Computed values

BiThPaO₆ (space group Imm2), wavelength: 589 by HSE06 with independent particles, at 589 nm => refractive index at 589 nm, if that lies below the direct gap, on HSE06's bands 2.29, birefringence at 589 nm, if that lies below the direct gap, on HSE06's bands 0.040